DFT results

Formula; Symmetry; Theory; Reflectance at 589 nm [%]; Refractive index at 589 nm; Extinction coefficient at 589 nm; Refractive index at 193 nm; Extinction coefficient at 193 nm
Bi₅GeS₄; I4/m; r2SCAN meta-GGA; 53.66; 2.678; 3.096; 1.042; 1.567